Simulation summary

## 4H-SiC (space group P6₃mc) with 1.56% of the Si atoms replaced by O (7.6×10²⁰ cm⁻³), periodic array of neutral dopants, site beside 4 C (hexagonal), at the undoped r2SCAN lattice, site symmetry m, no spin-orbit coupling
HSE06 on r2SCAN geometries results
remark: not checked against measurements; another form is close in energy, and other methods may prefer it
projection of the CBM state onto O: 0.4 %
CB edge exchange splitting (minority spin minus majority spin): 0.011 eV